Calculated properties

| Crystal | Symmetry | Case | Functional | Formation energy [eV per atom] |
|---|---|---|---|---|
| strontium beryllium silicide (Sr2BeSi) | R3m, No. 160 | - | r2SCAN | -0.3 |
| Be7HgPo6Te2 | C2, No. 5 | - | r2SCAN | -0.2 |
| magnesium cadmium arsenide (MgCdAs4) | Pc, No. 7 | - | r2SCAN | -0.3 |
| calcium cadmium selenide (Ca3CdSe4) | I4/mmm, No. 139 | - | r2SCAN+rVV10 | -1.9 |
| nickel cobalt telluride (Ni3CoTe8) | P-3m1, No. 164 | - | r2SCAN | -0.2 |
| KW5ReAsTe7 | P1, No. 1 | - | r2SCAN | -0.2 |
| MnGa14SiAs16 | Cm, No. 8 | - | r2SCAN | -0.4 |
| MgInPTe | Pmn21, No. 31 | - | r2SCAN+rVV10 | -0.6 |
| TaCoIr2 intermetallic | P4/mmm, No. 123 | - | r2SCAN | -0.5 |
| cerium thorium zirconium oxide (CeTh6ZrO16) | R-3m, No. 166 | - | r2SCAN | -4.0 |
| actinium tungsten nitride (AcWN3) | P41, No. 76 | no spin | HSE06 | -1.0 |
| Ba7Cu8PtSi16O48 | P1, No. 1 | - | HSE06 | -2.5 |